DFT results

We ran LDA on r²SCAN+rVV10 geometries on a free-standing Hf$_{0.5}$Zr$_{0.5}$O$_2$ slab (parent phase: polar orthorhombic Pca21, orientation: (011), cation layers: 8) (1 NH$_3$ adsorbed for every 37 Å² of each face, alternately stacked Hf and Zr planes, polar direction parallel to c) (remark: not checked against measurements; includes the effect of the field from its faces' net charge; the bare film is only metastable; it may have no barrier to the lower form; only metastable) and found that its integral adsorption energy per NH$_3$, starting from the uncovered film (negative for exothermic uptake) is -1.539 eV.
When a free-standing HfO$_2$ slab (parent phase: polar orthorhombic Pca21, orientation: (011), cation layers: 8) (polar axis ∥ c, surface O-to-F exchange (2 F per O) at a coverage of 1 exchanged O per 37 Å² on each face) is calculated with PBEsol on r²SCAN+rVV10 geometries (remark: not checked against measurements; includes the effect of the field from its faces' net charge; the bare film is only metastable; it may have no barrier to the lower form; only metastable), the oxygen-to-fluorine substitution energy of the bare film per O replaced by 2 F (reactant HF, byproduct H$_2$O, negative if favorable) is -2.798 eV.
When a free-standing (110) slab of tetragonal (P42/nmc) ZrO$_2$ with 8 cation layers (orientation given for a 3.6 × 3.6 × 5.2 Å bulk cell, each surface carrying 2 adsorbed H$_2$O per 26 Å²) is calculated with r²SCAN+rVV10 (remark: this method missed its lab check; the bare film is only metastable), the integral adsorption energy per H$_2$O, starting from the uncovered film (negative for exothermic uptake) is -1.872 eV.